Calculated properties

crystal  space group  case  functional  density of electronic states g(E) within roughly 0.4 eV on either side of the Fermi level [states/eV per atom]
PtSi2  Fm-3m  -  OFR2  0.310
FeAs4  C2/m  Se_{As} center (next to 3 As and 1 Fe), 1 in 24  PBEsol  0.287